Ag2Cu2LaLuZn6 (space group Imm2), biaxial ε_∥ = -0.8%, (010) plane / SevenNet-l3i5 (machine-learned potential) / minimum optical phonon frequency ω_min at the Γ point (imaginary modes negative): 42.09 cm-1
AlNi3 (space group Fm-3m) / GGA-PBEsol / minimum optical phonon frequency ω_min at the Γ point (imaginary modes negative): 189.0 cm-1
AlGe2Sb (space group I-42d), lattice parameters set to GaGe2Sb values / r²SCAN / minimum optical phonon frequency ω_min at the Γ point (imaginary modes negative): 65.88 cm-1
KLiS (space group P-6m2) / GGA-PBEsol / minimum optical phonon frequency ω_min at the Γ point (imaginary modes negative): 129.9 cm-1 / ⟨ε_∞⟩: 3.639 / average κ_L at 300 K: 3.519 W/m-K / κ_L perpendicular to c at 300 K: 4.010 W/m-K / c-axis lattice thermal conductivity at 300 K: 2.536 W/m-K / average κ_L at 300 K (isotopically pure): 3.584 W/m-K
Cs2TiF4Cl2 (space group C2/m), at 1 GPa / GGA-PBEsol / minimum optical phonon frequency ω_min at the Γ point (imaginary modes negative): 22.18 cm-1
InMo3 (space group P4/mmm) / GGA-PBEsol / minimum optical phonon frequency ω_min at the Γ point (imaginary modes negative): 120.5 cm-1
AgNiY2 (space group Amm2), shear strain of +6.75% between the [001] and [100] directions / MACE-MPA-0 (machine-learned potential) / minimum optical phonon frequency ω_min at the Γ point (imaginary modes negative): 80.85 cm-1
H3ISi (space group Pmn21), at p = 3 GPa / CHGNet 0.3.0+D3(BJ) (machine-learned potential) / minimum optical phonon frequency ω_min at the Γ point (imaginary modes negative): 34.52 cm-1
Mo2P3 (space group P-6m2), biaxial ε_∥ = +2.25%, (0001) plane / r²SCAN / minimum optical phonon frequency ω_min at the Γ point (imaginary modes negative): 142.3 cm-1
AgF (space group P63/mmc), -1.2% biaxial strain in the (0001) plane / r²SCAN / minimum optical phonon frequency ω_min at the Γ point (imaginary modes negative): 62.48 cm-1
CaCu2Ru (space group R3m) / HSE / minimum optical phonon frequency ω_min at the Γ point (imaginary modes negative): 84.57 cm-1
Au5Ge (space group C2/m) / PET-OMat-S (machine-learned potential) / minimum optical phonon frequency ω_min at the Γ point (imaginary modes negative): 24.50 cm-1